Simulation summary

At the r²SCAN+rVV10 level, one Kr atom in carbon-doped oxide (SiCOH) with one CH3 per Si (amorphous Si₂₂C₂₂O₃₃H₆₆ model) (transition state with closest guest–host pair Kr···H at 2.78 Å, in one cell's bottleneck centred 1.68 Å from the nearest atom of the glass without the guest) (remark: the glass is a bond-switching model; what the saddle joins is unconfirmed; the top is approximate, as no saddle converged) shows a net charge on the Kr atom by Bader partitioning of 0.01 e, a maximum displacement d_max of any glass atom of 1.93 Å and a glass deformation energy E_def of 0.41 eV.